Compound & System & Theory & Remark & Result \\
\hline
BHF$_2$/Mo(111) & - & rev-vdW-DF2 & - & nearest-neighbour F_ads–Mo_surf distance 2.34 angstrom; nearest-neighbour B_ads–Mo_surf distance 2.29 angstrom; nearest-neighbour H_ads–Mo_surf distance 2.02 angstrom; F–B bond distance in the adsorbate 1.46 angstrom; B–H bond distance in the adsorbate 1.30 angstrom \\
clean beta-phase Mo$_2$N(001) substrate after HF adsorption & coverage 0.69 × 10¹⁴ cm⁻², molecular state & r2SCAN+rVV10 & the surface is metastable, as it has a lower form & shortest interfacial F-Mo bond, adsorbate F to substrate Mo 2.38 angstrom; maximum adsorption-induced F–H bond length change 0.054 angstrom \\